DFT results

Ga2HgSe3Te (P1, no. 1), substitutional lithium impurity at the mercury site, site fraction 1/5 | r2SCAN | substitution energy: -0.87 eV
Nb14ZnSn (P4/mmm), neutral Nb vacancy (site 3 of 5), 32-atom cell | HSE06 | DOS within ~0.4 eV of EF: 0.705 states/eV per atom